First-principles data

- YF3(010) with a single extra YF3 formula unit, reaction Y* + 3 F* + 3 Al(CH3)3(g) → Y(CH3)3(g) + 3 AlF(CH3)2(g) at the added Y atom (originally bonded to 6 F), surface area of 1.66 nm² per cell: ωB97M-V//r2SCAN+rVV10 (remark: r2SCAN+rVV10 missed its lab check on which materials etch) overall reaction energy, normalised to the number of atoms removed 5.27 eV
- ZrO2(-111) (monoclinic, fluorinated surface, 18.0 F/nm²), reaction Zr* + 4 F* + 2 Hdmae(g) → Zr vacancy + ZrF2(dmae)2(g) + 2 HF(g) (dmae = 2-dimethylaminoethoxide) at a top Zr atom (originally bonded to 6 F; already out on the surface, 6.4 Å from its lattice site), after surface restructuring, in a cell of 1.33 nm²: RPBE//r2SCAN+rVV10 (remark: r2SCAN+rVV10 missed its lab check on which materials etch; the surface has many rebuilt forms, and lower ones may exist; the surface is metastable, as it has a lower form) overall reaction energy, normalised to the number of atoms removed 1.65 eV
- PbF2(111) in the β phase, reaction Pb* + 2 F* + 2 Zn(C2H5)2(g) → Pb vacancy + Pb(C2H5)2(g) + 2 ZnF(C2H5)(g) at a top Pb atom (originally bonded to 7 F), surface area of 1.35 nm² per cell: HSE06-D3(BJ)//r2SCAN+rVV10 (remark: r2SCAN+rVV10 missed its lab check on which materials etch; may include a rearrangement of the surface; the vacancy's form may be peculiar to r2SCAN+rVV10) overall reaction energy, normalised to the number of atoms removed 3.67 eV
- AgCl(100), reaction Ag* + Cl* + PMe3(g) → Ag vacancy + AgCl(PMe3)(g) at a top Ag atom (originally bonded to 4 Cl), 1.81 nm² cell: r2SCAN+rVV10 (remark: not checked against measurements; the whole slab distorted, so it may not be the real surface) overall reaction energy, normalised to the number of atoms removed 0.94 eV
- (111) SrF2 surface, reaction Sr* + 2 F* + CO(g) → Sr vacancy + SrF2(CO)(g) at a top Sr atom (originally bonded to 7 F), surface area of 1.29 nm² per cell: rev-vdW-DF2//r2SCAN+rVV10 (remark: not checked against measurements) overall reaction energy, normalised to the number of atoms removed 5.91 eV
- fluorine-terminated rutile SnO2(110) at 9.3 F nm⁻², reaction Sn* + 4 F* + 2 CH3CN(g) → Sn vacancy + SnF4(CH3CN)2(g) at a top Sn atom (originally bonded to 5 O and 1 F), surface area of 1.29 nm² per cell: HSE06-D3(BJ)//r2SCAN+rVV10 (remark: not checked against measurements; sensitive to the slab's thickness) overall reaction energy, normalised to the number of atoms removed 4.48 eV
- solid Al2O3 (R-3c), etch reaction 1/2 Al2O3(s) + 3 HCl(g) + PEt3(g) → AlCl3(PEt3)(g) + 1.5 H2O(g): RPBE//r2SCAN+rVV10 (remark: only r2SCAN+rVV10 has a lab check's verdict) overall reaction energy, normalised to the number of atoms removed -0.79 eV
- (111) BaF2 surface, reaction Ba* + 2 F* + 2 NH3(g) → Ba vacancy + BaF2(NH3)2(g) at a top Ba atom (originally bonded to 7 F), surface area of 1.48 nm² per cell: HSE06-D3(BJ)//r2SCAN+rVV10 (remark: not checked against measurements) overall reaction energy, normalised to the number of atoms removed 4.55 eV